Formula & Case & Method & Remark & Initial-state O 1s binding-energy shift (relative to its element's mean in the defect-free film) [eV] & Initial-state O 1s binding-energy shift (relative to the same atom without the defect) [eV] \\
\hline
a-InGaZnO$_{4}$ cooled at a rate of 270 × 10¹² K/s & O atom (bonded to 1 Ga and 3 Zn; 2.72 Å from the defect) at an O vacancy holding one H (charge +1; as H on metal; the missing O was bonded to 2 In and 2 Zn; nearest metals Zn at 1.8 Å, Zn at 1.8 Å, In at 2.6 Å, In at 2.7 Å and Ga at 2.8 Å) & r2SCAN & not checked against measurements; a learned potential made the glass; without the cell's charged background, about 0.2 eV higher per unit of positive charge; with the core hole its sign may differ & 0.28 & 0.02 \\